First-principles data

theta-Al2O3 in C2/m, Ga on Al's site next to interstitial H, charge 0, spin 1/2, on the Al site with 4 O at a mean 1.77 Å, about C1 symmetry, nucleus: O with 3 Al at 1.77 to 1.88 Å, 2.22 Å from the atom with the most spin by HSE06 (remark: this charge is never the stable one) => isotropic ¹⁷O hyperfine coupling a -38.6 MHz, axial ¹⁷O hyperfine coupling b (A∥ = a + 2b) -6.79 MHz, quadrupole coupling eQVzz/h of ¹⁷O 2.98 MHz, field-gradient asymmetry η 0.16, net spin on the atom (in its Voronoi cell) 0.039 electrons, net s spin on the atom (in its PAW sphere) 0.005 electrons
monoclinic HfO2 in P21/c, calcium-tungsten pair (Ca_Hf–W_Hf), charge -2, spin 1, about C1 symmetry, nucleus: O with 1 W at 1.97 Å, 1 Hf at 2.00 Å and 1 Ca at 2.34 Å, 1.97 Å from the atom with the most spin by HSE06 => isotropic ¹⁷O hyperfine coupling a 0.80 MHz, axial ¹⁷O hyperfine coupling b (A∥ = a + 2b) -2.90 MHz, quadrupole coupling eQVzz/h of ¹⁷O -2.87 MHz, field-gradient asymmetry η 0.58, net spin on the atom (in its Voronoi cell) 0.069 electrons, net p spin on the atom (in its PAW sphere) 0.018 electrons